DFT results

formula & symmetry & case & theory & remark & result \\
\hline
trigonal Pb3 Si5 & P3m1 & - & DFT (LDA) & doubtful: it includes the strain energy of another functional's geometry & E_form 0.31 eV per atom \\
trigonal Si1 Sn1 & P-3m1 & - & SCAN & doubtful: it includes the strain energy of another functional's geometry & E_form 0.23 eV per atom \\
alpha-VSO5 & - & collinear AFM, moments changing sign from one (100) plane to the next & DFT-PBE & doubtful: it includes the strain energy of another functional's geometry & energy relative to the ferromagnetically initialized configuration -0.03 meV per V atom \\
Sr2HfZrO6 & P4/mmm & - & MACE-MPA-0 (machine-learned potential) & - & bulk modulus B 160 GPa \\
hexagonal Al1 Ga1 In2 S6 & P-6m2 & - & SCAN & - & calculated direct gap E_g,dir 0.818 eV \\
tetragonal Au1 Ni2 Pd1 & I-4m2 & - & PET-OMat-S (machine-learned potential) & - & C44 62.22 GPa; Hill-averaged Poisson ratio 0.411 \\
orthorhombic P2 Ru1 Ta1 & Pmm2 & - & r2SCAN+rVV10 & - & electronic density of states near the Fermi level (within about 0.2 eV) 0.466 states/eV per atom; average band velocity magnitude at E_F 4.146 10⁵ m/s \\
orthorhombic Al2 Ru1 & Pmmn & - & DFT-PBEsol & doubtful: it includes the strain energy of another functional's geometry & E_form -0.28 eV per atom \\
trigonal Mo1 Se3 Te1 W1 & P3m1 & [1-100] axis strained uniaxially by -3% & DFT-PBEsol & - & calculated band gap E_g 0.48 eV \\
monoclinic tetrachlorotitanium & P2/c & - & GLLB-SC & - & calculated direct gap E_g,dir 4.043 eV \\
CsCl-type CoFe & - & - & DFT-r2SCAN & - & E_form -0.24 eV per atom \\
Br4 Cu1 Ga1 & - & ultrathin sheet & DFT-PBE & - & electron affinity 4.75 eV \\
PbSi5N8 & I-4 & - & DFT-PBEsol & - & E_form -0.71 eV per atom \\
orthorhombic O12 Sr4 Ti3 Zr1 & Pmmm & - & DFT-PBE & - & hole effective mass m_h* harmonically averaged over directions 1.271 m0 \\
monoclinic O6 Se2 Ti1 & P2_1/c & ε_biax = -1.5% in the (100) plane & DFT-PBE & - & strain energy per atom 0.883 meV/atom; average in-plane normal stress (+ tensile, − compressive) -0.718 GPa \\
α-caustic soda & Cmcm & - & PBE0@PBE & - & calculated band gap E_g 5.57 eV \\